Crystal & Symmetry & Case & Functional & Remark & Result \\
\hline
H-terminated Si(111) with one H per top-layer Si atom & - & etch step (*Si)SiH2(OH) + HF(g) + H2O(g) → *SiH + H2O(g) + SiH2F(OH)(g) (HF breaking the last Si-Si back bond, with H2O as the proton's relay), 1.15 nm² surface cell & transition-state theory on ωB97M-V//r2SCAN+rVV10 with a CCSD(T) cluster correction & r2SCAN+rVV10 missed its lab check on barriers & log10 of the first-order rate constant in s⁻¹ for reaction of the adsorbed reactant at 25 °C -14.5; log10 of the first-order rate constant in s⁻¹ for reaction of the adsorbed reactant at 250 °C -3.7; log10 of the first-order rate constant in s⁻¹ for reaction of the adsorbed reactant at 600 °C 2.0 \\
r-TiO$_{2}$ (rutile phase) & - & (100) film strained 25% of the way to the lattice of WO2, space group C2, the ideal rutile cell's axes & GGA-PBEsol & the same calculation in PBEsol on the r2SCAN+rVV10 structure missed its lab check; its symmetry isn't settled & ε$_{∞}$,aa 7.08; bb component of the electronic dielectric tensor 7.22; optical-frequency dielectric constant for E ∥ c 8.78 \\
one Ba interstitial in carbon-doped oxide (SiCOH) with one in four bridges being CH$_{2}$ & - & defect charge +1, energetically preferred site of each cell, arithmetic mean over cells & r2SCAN meta-GGA & this method missed its lab check; the glass is a bond-switching model & shortest Ba–X distance (X = any atom) 2.80 Å \\
HfO$_{2}$ with an amorphous structure & - & one Kr atom, closest guest–host pair Kr···O at 2.47 Å, in one cell's bottleneck, bounded by a ring of 4 Hf plus 4 O and centred 1.99 Å from the nearest atom of the glass without the guest & r2SCAN+rVV10 & not checked against measurements; a learned potential made the glass; bonds of the glass change; a lower path may be missing & E$_{a}$ for permeation (highest transition state on the easiest route through the glass vs. the free gas) 5.91 eV; diffusion energy barrier ΔE$_{diff}$ (top of the easiest pathway through the glass, with the lowest-energy site as zero) 3.85 eV; permeation-barrier zero-point correction ΔE$_{ZPE}$ 0.03 eV \\
amorphous InGaZnO$_{4}$ quenched at 270 K/ps & - & O atom (bonded to 1 Ga and 2 Zn at 1.84 to 1.92 Å), defect-free, melt-quenched sample 1 & r2SCAN meta-GGA & such values missed their lab check; a learned potential made the glass & NQCC C_Q for ¹⁷O 4.81 MHz; electric-field-gradient (EFG) asymmetry η 0.61 \\
Ti substituting for one Ni atom at a depth of 0.7 Å in Si-terminated NiSi$_{2}$(111) & - & - & r2SCAN+rVV10 on rescaled rev-vdW-DF2 geometries & the same calculation in rev-vdW-DF2 missed its lab check on pure metals; reference state: a whole plane shifted sideways, so it may depend on the slab's size & segregation energy E$_{seg}$ with respect to the same type of site at a depth of 3.8 Å (negative if this site is favoured) -1.04 eV \\
the reaction Mo(H2O)(NH)* → Mo(NH)* + H2O* on Mo/N-terminated β-Mo2N(001) & - & - & RPBE//rev-vdW-DF2 & - & intrinsic activation energy of the surface step, from the adsorbed reactant 0.52 eV \\
one Ga atom on free-standing monolayer 1H-WSe2 with one Se vacancy in the upper face & - & - & HSE06+rVV10 on r2SCAN+rVV10 geometries & not checked against measurements; assumes that the spin changes freely & ΔE‡ for downward passage through the sheet, relative to the landing site on the upper face 4.24 eV; E$_{a}$ for penetration of the sheet from below, from the landing site 3.33 eV \\
neutral Nb atom interacting with a neutral Sn atom in vacuum & - & lowest-energy state found, classical scattering from the repulsive branch, Sn incident on Nb at rest, as a function of laboratory energy & scalar-relativistic r2SCAN & not checked against measurements & nuclear stopping cross-section S$_{n}$(E) at E = 228 eV 600 eV Å²; nuclear stopping cross-section S$_{n}$(E) at E = 683 eV 1130 eV Å²; nuclear stopping cross-section S$_{n}$(E) at E = 2278 eV 2090 eV Å²; nuclear stopping cross-section S$_{n}$(E) at E = 6833 eV 3390 eV Å² \\
corundum-type Ga$_{2}$O$_{3}$ & - & point defect H$_\text{i}$, +1 charge state, 1 × 10²⁰ defects per cm³, excluding phonon scattering by free carriers & PBEsol (partly with r2SCAN force constants) + T-matrix and Boltzmann transport & the same calculation in r2SCAN missed its lab check on dopants that give free carriers; the defect's scattering is probably a little low & average inverse relaxation time for phonon-defect scattering at 1.5 THz (force-constant change ΔK only) 0.64 ns⁻¹; average inverse relaxation time for phonon-defect scattering at 2 THz (force-constant change ΔK only) 2.4 ns⁻¹; average inverse relaxation time for phonon-defect scattering at 3 THz (force-constant change ΔK only) 28 ns⁻¹; average inverse relaxation time for phonon-defect scattering at 4 THz (force-constant change ΔK only) 44 ns⁻¹; average inverse relaxation time for phonon-defect scattering at 6 THz (force-constant change ΔK only) 49 ns⁻¹; average inverse relaxation time for phonon-defect scattering at 8 THz (force-constant change ΔK only) 80 ns⁻¹ \\
pristine (110) facet of Ta & - & ordered monolayer of the carboxylic acid C9H18O2 (R-COOH → RCOO* + ½ H2, R = octyl), coverage 5.21 molecules nm⁻², 2 per surface cell & r2SCAN+rVV10 on rev-vdW-DF2 geometries & not checked against measurements; a carboxylate has bent over, and binds through its carbon too & average reaction energy per adsorbate (uncoated surface and gas as reference, negative = favourable) -3.84 eV \\
formation of SiI* and an adsorbed hydrogen atom from SiHI* on silicon-terminated C49-type TiSi$_{2}$(021) (Miller indices for a < c < b) & - & - & RPBE//rev-vdW-DF2 & not checked against measurements & reaction energy at infinite separation of the adsorbed species -0.46 eV \\
quartz (SiO$_{2}$) & P3$_{2}$21 & Cu$_\text{i}$–B$_\text{Si}$ pair, charge +1, spin 1/2, about C1 symmetry, nucleus: O with 2 Si at 1.65 to 1.66 Å, 2.44 Å from the atom with the most spin & HSE06 hybrid DFT & - & ¹⁷O Fermi contact term -21.0 MHz; oxygen-17 anisotropic hyperfine constant b, defined by A∥ = a + 2b -6.10 MHz; ¹⁷O nuclear quadrupole coupling e²Qq/h -4.95 MHz; EFG asymmetry (V$_{xx}$ − V$_{yy}$)/V$_{zz}$ 0.74; ∫(ρ↑ − ρ↓) dV over the atom's Voronoi cell 0.031 electrons; atomic s spin population ρ$_{s}$ (PAW sphere) 0.003 electrons \\
wurtzite GaN co-doped with Mg (4.17% of cation sites) and Ta (2.08% of cation sites) & - & fully relaxed Ga$_{45}$Mg$_{2}$TaN$_{48}$ supercell, one special quasi-random structure & HSE06 hybrid DFT & not checked against measurements & unit-cell edge length a 3.199 Å; c lattice parameter 5.187 Å \\
the gas-phase reaction Rh(Me-amd)3 + NH3 → Rh(NH2)(Me-amd)2 + HMe-amd & - & Me-amd: N,N'-dimethylacetamidinato & r2SCAN-D4//PBE0-D3(BJ) & not checked against measurements & ΔH(298 K) of reaction 113.1 kJ mol⁻¹ \\
an adatom of Te on free-standing monolayer GaTe & - & - & rev-vdW-DF2 & such values missed their lab check & (1-/2-) CTL above the VBM 2.06 eV; (1-/2-) CTL below the CBM -0.61 eV; position of the -1/-2 defect transition level relative to E$_{vac}$ -3.44 eV \\
hydrolytic cleavage of the yttrium–oxygen bond of the Y$_{2}$O$_{3}$ model compound YCl$_{2}$(H$_{2}$O)-OY(OH)$_{2}$(H$_{2}$O) by H$_{3}$O⁺ in aqueous acid & - & hydrolytic pathway, 1 M etchant, 3 added explicit waters & ωB97M-V/C-PCM//B3LYP-D4 & this method missed its lab check; the metal has fewer neighbors than in many solids, so may react far more easily than its film; the metal may hold too few waters; ωB97M-V's barriers on metals are below measured ones; forms with a further bridge, which can be much lower, were left out & Gibbs free energy barrier at 25 °C (largest rise from the reactants or any preceding minimum) 81.5 kJ mol⁻¹; per-bond log10 TST rate (rate in s⁻¹) for 1 M etchant at T = 25 °C -1.5 \\
parallel bilayer of PtSe2 on GaSe in AbbA AbC stacking & - & bottom-up stacking notation, uppercase anions, strained into a commensurate 1×1 cell & optB86b-vdW & not checked against measurements & ΔV (top vacuum − bottom vacuum) -86.8 mV \\
the gas-phase reaction Mo(NEtMe)5 → Mo(NHMe)(NEtMe)4 + C2H4 & - & - & transition-state theory on PBE0-D3(BJ) & not checked against measurements & log10 of the HPL rate constant k∞ in s⁻¹ at 200 °C -16.1; log10 of the HPL rate constant k∞ in s⁻¹ at 300 °C -11.0; log10 of the HPL rate constant k∞ in s⁻¹ at 400 °C -7.5 \\
B$_{4}$C & Cm & point defect Ti$_\text{i}$ & HSE06 hybrid DFT & a lower state may be missing; this method missed its lab check & lower end of the stable charge-state range -2 e \\
neutral F atom interacting with a neutral Pb atom in vacuum & - & most stable electronic state found within the spin-unrestricted approach & scalar-relativistic MP2 & unlike r2SCAN's & net number of unpaired spins at a separation of 0.35 Å 3; net number of unpaired spins at a separation of 0.9 Å 1 \\
electron-impact fragmentation of IrH₂Cl₂ gas into the cation IrHCl₂⁺ and the atomic anion H⁻ & - & - & ωB97M-V//ωB97X-D3(BJ) & not checked against measurements & thermodynamic threshold energy at 0 K 11.70 eV \\
slab model of the tetragonal ZrO$_{2}$ (100) surface (P42/nmc, free-standing, 8 cation layers) & - & top and bottom surfaces each with 4 H$_{2}$O added per 37 Å², Miller indices of the 3.6 × 3.6 × 5.2 Å cell & r2SCAN+rVV10 & not checked against measurements; some molecules are loosely bound and turn easily; sensitive to the arrangement of H; the k-mesh can miss a band edge & ionisation energy (mean of both faces) 7.39 eV; electron affinity averaged over both surfaces 2.69 eV; calculated energy band gap (counting any surface states) 4.70 eV \\
freestanding (201)-oriented antipolar Pbca Hf$_{0.5}$Zr$_{0.5}$O$_{2}$ thin film with a thickness of 8 cation layers & - & clean slab, Hf and Zr on alternating planes, indexed to a 10.0 × 5.2 × 5.1 Å bulk cell & r2SCAN+rVV10 & not checked against measurements & layer-averaged bond length for cation layer 1 (layer 1 outermost, both faces averaged) 2.056 Å; layer-averaged bond length for cation layer 2 (layer 1 outermost, both faces averaged) 2.144 Å; layer-averaged bond length for cation layer 3 (layer 1 outermost, both faces averaged) 2.159 Å; layer-averaged bond length for cation layer 4 (layer 1 outermost, both faces averaged) 2.141 Å \\
bare RuAl(110) & - & N atom (bonded to 3 F, and to Ru of the surface) of intact adsorbed NF3, coverage 1.00 per nm² & RPBE ΔSCF on r2SCAN+rVV10 geometries & not checked against measurements; at best metastable, as a reacted form is lower & work-function-corrected N 1s binding energy shift vs. N with 3 bonded F neighbours in NF$_{3}$ vapour (Φ of the adsorbate-free surface added) -5.48 eV \\
fragmentation of gaseous IrH(PF$_{3}$) into IrH and PF$_{3}$⁻ upon electron capture & - & - & PBE0-D3(BJ)//ωB97X-D3(BJ) & not checked against measurements; includes a large, rough spin-orbit shift & thermodynamic threshold energy at 0 K 2.50 eV \\
neutral Li atom interacting with a neutral Mo atom in vacuum & - & lowest-lying electronic state obtained & scalar-relativistic r2SCAN & - & HOMO level at 0.1 Å separation -4.40 eV; HOMO level at 0.125 Å separation -4.42 eV; HOMO level at 0.15 Å separation -4.44 eV; HOMO level at 0.2 Å separation -4.51 eV; HOMO level at 0.25 Å separation -4.54 eV; HOMO level at 0.3 Å separation -4.53 eV \\
amorphous In-Ga-Zn oxide (In:Ga:Zn = 2:1:1) & - & Ga atom (neighbours O at 1.91, 1.95, 1.98 and 2.02 Å; H at 1.67 Å; nearest metal Ga at 2.89 Å; 1.67 Å from the defect) at an O vacancy holding one H (charge +1; as H on metal; the missing O was bonded to 2 Ga and 1 Zn; nearest metals Ga at 1.9 Å, Zn at 1.9 Å, Ga at 2.4 Å, Ga at 2.4 Å and Ga at 3.4 Å) & r2SCAN ΔSCF & not checked against measurements; a learned potential made the glass; without the cell's charged background, about 0.2 eV higher per unit of positive charge & Ga 2p core-level shift (CLS) from the mean Ga binding energy in the pristine film 0.47 eV \\
Hf(OtBu)4 adsorbed on Mo(110), with half a layer of O in threefold hollows (2×1) & - & coverage 0.55 per nm², reacted: split into HfC12H27O3 (on O) and C4H9O (on Mo), 1 Hf-O bond opened & r2SCAN+rVV10 & not checked against measurements; other products may be lower & adsorption energy of the reacted state relative to the gas-phase molecule (negative if exothermic) -2.56 eV \\
amorphous silicon oxycarbide with 9% C and no H (modelled as Si42C10O64) & - & reaction Si-C + H2O → Si-OH + H-C of one molecule with one Si-C bond, at one 2.05 Å bond picked for a low transition state, with the attacked Si bonded to 2 O and 2 C, and the leaving C to 4 Si at angles of 100°, 101° and 113° to the bond & PBE0-D3(BJ) on r2SCAN+rVV10 geometries & the same calculation in r2SCAN+rVV10 missed its lab check on reaction energies; the glass is a bond-switching model & ΔE$_{rxn}$ (vs. free molecule + empty glass, negative = favourable) -0.97 eV \\
gas-phase dissociative electron attachment e⁻ + AlMe2(NiPr2) → AlMe(NiPr2) + CH3⁻ & - & - & PBE0-D3(BJ)//ωB97X-D3(BJ) & not checked against measurements & thermodynamic threshold energy at 0 K 3.47 eV \\
missing O atom near the interface of amorphous SiO$_{2}$ with amorphous InGaZnO$_{4}$ & - & within non-crystalline InGaZnO$_{4}$, 2.2 Å from interface no. 2 & r2SCAN meta-GGA & one site in one model; one charge is only metastable; the glass itself may hold the carrier; the defect moves or rebonds away from this site; an unsure charge correction; a lower structure may be missing; the same calculation in HSE06 missed its lab check & thermodynamic charge-state transition energy (+2/+1) measured from the valence band top of amorphous InGaZnO$_{4}$ 2.16 eV; thermodynamic charge-state transition energy (+2/0) measured from the valence band top of amorphous InGaZnO$_{4}$ 1.66 eV \\